Computed values

| compound | symmetry | theory | formation enthalpy [eV/atom] | experimental value |
|---|---|---|---|---|
| CZSiS | Pmn2_1, #31 | hybrid DFT (HSE06) | -0.7 | - |
| MgZnO2 | Imma, #74 | hybrid DFT (HSE06) | -2.1 | - |
| Na2MgGeO4 | I-4 | hybrid DFT (HSE06) | -2.1 | - |
| alpha-stannous sulfide | Pnma, #62 | vdW-DF3-opt2 | -0.5 | formation enthalpy = -100 kJ/mol (298 K) |
| TaSi3 | C222, #21 | DFT (r2SCAN) | -0.1 | - |
| Sr2NiCu | Amm2, #38 | DFT (r2SCAN) | 0.0 | - |
| Li3AlTe3 | Cmc21 | r2SCAN+rVV10 | -0.9 | - |
| C4H2B3N3 | R3m | r2SCAN+rVV10 | -0.7 | - |
| BaCa6Bi2SiO6 | Cmcm, #63 | DFT (r2SCAN) | -2.6 | - |
| CsTaWN4 | P-3, #147 | r2SCAN+rVV10 | -0.9 | - |
| Os2As2TeSe | P2_1, #4 | r2SCAN+rVV10 | -0.3 | - |
| NaBiSe2 | Fd-3m | r2SCAN+rVV10 | -0.9 | - |
| Sr3LaAl2Ta2O12 | P-4m2, #115 | DFT (r2SCAN) | -3.3 | - |
| RbHgI3 | P4/mmm, #123 | r2SCAN+rVV10 | -0.9 | - |
| Sr2ScAsO6 | Fm-3m, #225 | DFT (r2SCAN) | -2.9 | - |
| Cu2Ta2W2O11Te2 | I4/mmm, #139 | DFT (r2SCAN) | -2.0 | - |
| Ba3Sc2O5F2 | I4/mmm, #139 | hybrid DFT (HSE06) | -3.4 | - |
| Mg4Rh3Pt9 | Pm-3m, #221 | DFT (r2SCAN) | -0.5 | - |
| Ta2WAu | P4/nmm, #129 | DFT (r2SCAN) | -0.1 | - |
| Ba6Mg19In4 | F-43m, #216 | DFT (r2SCAN) | -0.2 | - |
| Ba10CuB5N12 | Imma, #74 | r2SCAN+rVV10 | -1.1 | - |
| Sc2Zr3S9 | R-3m, #166 | r2SCAN+rVV10 | -1.9 | - |
| CsHfW2Si6N12 | P-62m | DFT (r2SCAN) | -1.1 | - |
| KNaPb4Bi2Se4S4 | P2/m, #10 | DFT (r2SCAN) | -0.8 | - |